Within transition-state theory with Eckart tunneling on ωB97M-V//ωB97X-D3(BJ), the gas-phase ligand exchange NbBr5 + SiH2I2 → NbBr4I + SiH2BrI (remark: not checked against measurements) is found to have a log10 of the rate constant in cm³ molecule⁻¹ s⁻¹ (100 °C, high-pressure limit) of -25.4, a log10 of the rate constant in cm³ molecule⁻¹ s⁻¹ (200 °C, high-pressure limit) of -23.4, a log10 of the rate constant in cm³ molecule⁻¹ s⁻¹ (300 °C, high-pressure limit) of -22.1 and a log10 of the rate constant in cm³ molecule⁻¹ s⁻¹ (400 °C, high-pressure limit) of -21.1.
the gas-phase protolysis Al(CH3)ClI + HI → AlClI2 + CH4 was studied in transition-state theory with Eckart tunneling on r2SCAN-D4//ωB97X-D3(BJ) (remark: the same calculation in ωB97M-V missed its lab check on rates), where its log10 of the rate constant in cm³ molecule⁻¹ s⁻¹ (100 °C, high-pressure limit) equals -15.0, its log10 of the rate constant in cm³ molecule⁻¹ s⁻¹ (200 °C, high-pressure limit) equals -14.8, its log10 of the rate constant in cm³ molecule⁻¹ s⁻¹ (300 °C, high-pressure limit) equals -14.6 and its log10 of the rate constant in cm³ molecule⁻¹ s⁻¹ (400 °C, high-pressure limit) equals -14.5.
the gas-phase addition Mo((CH3)3CN)2(N(CH3)2)2 + N2H4 → Mo((CH3)3CNH)((CH3)3CN)(N(CH3)2)2(NH2NH) was studied in transition-state theory with Eckart tunneling on ωB97M-V//ωB97X-D3(BJ) (remark: not checked against measurements; may be far slower at low pressure), where its log10 of the rate constant in cm³ molecule⁻¹ s⁻¹ (100 °C, high-pressure limit) equals -29.7, its log10 of the rate constant in cm³ molecule⁻¹ s⁻¹ (200 °C, high-pressure limit) equals -26.9, its log10 of the rate constant in cm³ molecule⁻¹ s⁻¹ (300 °C, high-pressure limit) equals -25.0 and its log10 of the rate constant in cm³ molecule⁻¹ s⁻¹ (400 °C, high-pressure limit) equals -23.5.
Within transition-state theory with Eckart tunneling on PW6B95-D3(BJ)//ωB97X-D3(BJ), the gas-phase protolysis SiH(N(CH3)2)3 + HCl → SiCl(N(CH3)2)3 + H2 (remark: the same calculation in ωB97M-V missed its lab check on rates) is found to have a log10 of the rate constant in cm³ molecule⁻¹ s⁻¹ (100 °C, high-pressure limit) of -28.0, a log10 of the rate constant in cm³ molecule⁻¹ s⁻¹ (200 °C, high-pressure limit) of -24.9, a log10 of the rate constant in cm³ molecule⁻¹ s⁻¹ (300 °C, high-pressure limit) of -22.8 and a log10 of the rate constant in cm³ molecule⁻¹ s⁻¹ (400 °C, high-pressure limit) of -21.3.
Within transition-state theory with Eckart tunneling on ωB97M-V//ωB97X-D3(BJ), the ligand redistribution HfHF3(g) + SiH4(g) → HfH2F2(g) + SiH3F(g) (remark: not checked against measurements) is found to have a log10 of the rate constant in cm³ molecule⁻¹ s⁻¹ (100 °C, high-pressure limit) of -27.3, a log10 of the rate constant in cm³ molecule⁻¹ s⁻¹ (200 °C, high-pressure limit) of -24.4, a log10 of the rate constant in cm³ molecule⁻¹ s⁻¹ (300 °C, high-pressure limit) of -22.4 and a log10 of the rate constant in cm³ molecule⁻¹ s⁻¹ (400 °C, high-pressure limit) of -21.0.
Within transition-state theory with Eckart tunneling on ωB97M-V//ωB97X-D3(BJ), the gas-phase protolysis AlH(CH3)2 + (CH3)3CNH2 → AlH((CH3)3CNH)(CH3) + CH4 (remark: this method missed its lab check on rates) is found to have a log10 of the rate constant in cm³ molecule⁻¹ s⁻¹ (100 °C, high-pressure limit) of -17.3, a log10 of the rate constant in cm³ molecule⁻¹ s⁻¹ (200 °C, high-pressure limit) of -16.9, a log10 of the rate constant in cm³ molecule⁻¹ s⁻¹ (300 °C, high-pressure limit) of -16.7 and a log10 of the rate constant in cm³ molecule⁻¹ s⁻¹ (400 °C, high-pressure limit) of -16.4.
the homogeneous gas-phase protolytic reaction between Sn(CH3)3(OH) and H2O producing Sn(CH3)2(OH)2 and CH4 was studied in transition-state theory with Eckart tunneling on PBE0-D3(BJ)//ωB97X-D3(BJ) (remark: the same calculation in ωB97M-V missed its lab check on rates), where its log10 of the rate constant in cm³ molecule⁻¹ s⁻¹ (100 °C, high-pressure limit) equals -30.8, its log10 of the rate constant in cm³ molecule⁻¹ s⁻¹ (200 °C, high-pressure limit) equals -27.3, its log10 of the rate constant in cm³ molecule⁻¹ s⁻¹ (300 °C, high-pressure limit) equals -24.9 and its log10 of the rate constant in cm³ molecule⁻¹ s⁻¹ (400 °C, high-pressure limit) equals -23.2.
Within transition-state theory with Eckart tunneling on PW6B95-D3(BJ)//ωB97X-D3(BJ), the gas-phase silylation IrCl(CO)3 + Si2Cl6 → Ir(SiCl3)(CO)3 + SiCl4 (remark: not checked against measurements) is found to have a log10 of the rate constant in cm³ molecule⁻¹ s⁻¹ (100 °C, high-pressure limit) of -30.0, a log10 of the rate constant in cm³ molecule⁻¹ s⁻¹ (200 °C, high-pressure limit) of -27.0, a log10 of the rate constant in cm³ molecule⁻¹ s⁻¹ (300 °C, high-pressure limit) of -25.1 and a log10 of the rate constant in cm³ molecule⁻¹ s⁻¹ (400 °C, high-pressure limit) of -23.6.
the gas-phase ligand exchange Mo((CH3)3CN)2(N(CH3)2)2 + BH3 → MoH((CH3)3CN)2(N(CH3)2) + BH2N(CH3)2 was studied in transition-state theory with Eckart tunneling on PW6B95-D3(BJ)//ωB97X-D3(BJ) (remark: not checked against measurements; in ωB97M-V at 300 °C it's limited by collisions, so only an upper bound; overstated, as the saddle lies below the reactants), where its log10 of the rate constant in cm³ molecule⁻¹ s⁻¹ (100 °C, high-pressure limit) equals -9.2, its log10 of the rate constant in cm³ molecule⁻¹ s⁻¹ (200 °C, high-pressure limit) equals -9.2, its log10 of the rate constant in cm³ molecule⁻¹ s⁻¹ (300 °C, high-pressure limit) equals -9.1 and its log10 of the rate constant in cm³ molecule⁻¹ s⁻¹ (400 °C, high-pressure limit) equals -9.1.
Within transition-state theory with Eckart tunneling on PW6B95-D3(BJ)//ωB97X-D3(BJ), the homogeneous gas-phase protolytic reaction between Ti(CH3O)Br3 and CH3OH producing Ti(CH3O)2Br2 and HBr (remark: the same calculation in ωB97M-V missed its lab check on rates) is found to have a log10 of the rate constant in cm³ molecule⁻¹ s⁻¹ (100 °C, high-pressure limit) of -17.3, a log10 of the rate constant in cm³ molecule⁻¹ s⁻¹ (200 °C, high-pressure limit) of -16.6, a log10 of the rate constant in cm³ molecule⁻¹ s⁻¹ (300 °C, high-pressure limit) of -16.2 and a log10 of the rate constant in cm³ molecule⁻¹ s⁻¹ (400 °C, high-pressure limit) of -15.8.
Within transition-state theory with Eckart tunneling on PBE0-D3(BJ)//ωB97X-D3(BJ), the vapor-phase conversion of Nb(CH3)3Cl2 to Nb(N(CH3)2)(CH3)2Cl2 by ligand exchange with SiH3N(CH3)2 (byproduct SiH3CH3) (remark: not checked against measurements) is found to have a log10 of the rate constant in cm³ molecule⁻¹ s⁻¹ (100 °C, high-pressure limit) of -28.8, a log10 of the rate constant in cm³ molecule⁻¹ s⁻¹ (200 °C, high-pressure limit) of -26.4, a log10 of the rate constant in cm³ molecule⁻¹ s⁻¹ (300 °C, high-pressure limit) of -24.8 and a log10 of the rate constant in cm³ molecule⁻¹ s⁻¹ (400 °C, high-pressure limit) of -23.6.
Within transition-state theory with Eckart tunneling on PW6B95-D3(BJ)//ωB97X-D3(BJ), the protolytic cleavage of a ligand from NbI5 by HN(CH3)2 yielding Nb(N(CH3)2)I4 and HI in the gas phase (remark: the same calculation in ωB97M-V missed its lab check on rates; one step's saddle wasn't found in DFT) is found to have a log10 of the rate constant in cm³ molecule⁻¹ s⁻¹ (100 °C, high-pressure limit) of -17.7, a log10 of the rate constant in cm³ molecule⁻¹ s⁻¹ (200 °C, high-pressure limit) of -17.0, a log10 of the rate constant in cm³ molecule⁻¹ s⁻¹ (300 °C, high-pressure limit) of -16.6 and a log10 of the rate constant in cm³ molecule⁻¹ s⁻¹ (400 °C, high-pressure limit) of -16.2.